Computed values

## GaZnNO in Pca2$_{1}$
HSE06 results
computed smallest direct gap: 2.645 eV

## CdZn2SeTe2 in P3m1
HSE06 results
computed smallest direct gap: 1.043 eV

## sodium chloride, (110) in-plane biaxial strain of +2.4%, no out-of-plane cell relaxation
PBEsol results
computed smallest direct gap: 4.777 eV
lab value: unstrained NaCl (NaCl structure, Fm-3m): band gap 8.6 eV

## ordered Mg$_{0.25}$Hg$_{0.75}$S$_{0.5}$Te$_{0.5}$ in Pm
HSE06 results
computed smallest direct gap: 0.424 eV

## InAl2PAs2 in I-4m2, at 3 GPa
DSH results
computed smallest direct gap: 2.201 eV

## InSeF in C2/m
HSE06+D3(BJ) results
computed smallest direct gap: 2.412 eV
hole effective mass m$_{h}$* harmonically averaged over directions: 0.641 m₀
G$_{H}$: 12.97 GPa
Young's modulus (Voigt–Reuss–Hill average): 34.34 GPa
ν$_{VRH}$: 0.324

## TaRbSCl$_{4}$ in C2, (010) plane strained biaxially by -1%
HSE06 results
computed smallest direct gap: 3.619 eV

## Al$_{2}$Ga$_{2}$P$_{3}$N in R3m
HSE06 results
computed smallest direct gap: 1.039 eV

## Ga2Se2S in Cm, -4.5% biaxial strain in the (100) plane, other dimensions held
PBE0+SOC results
computed smallest direct gap: 2.724 eV

## SnZrTiS$_{6}$ in Cm, (001) plane strained biaxially by -1.6%
HSE06+D3(BJ) results
computed smallest direct gap: 1.219 eV
energy relative to the unstrained structure: 3.832 meV/atom
direction-averaged in-plane stress σ$_{ip}$ (positive for tension): -1.952 GPa

## wurtzite beryllium oxide, uniaxial strain ∥ [1$\bar{1}$00]: +2%, transverse dimensions constant
GW (G0W0@HSE06) results
computed smallest direct gap: 10.96 eV
lab value: unstrained BeO (P63mc): band gap 10.6 eV

## SnTi$_{2}$PbO$_{6}$ in Amm2, (001) plane strained biaxially by +1.2%
HSE06 results
computed smallest direct gap: 2.397 eV